First-principles data

## cubic perovskite BaMoO3, N_{O}, x_N = 8.33%
PBEsol results
near-Fermi-level density of states (DOS, window half-width ≈ 0.4 eV): 0.335 states/eV per atom

## ZrTiAl2Sb2 (F222, no. 22)
LAK results
near-Fermi-level density of states (DOS, window half-width ≈ 0.4 eV): 0.396 states/eV per atom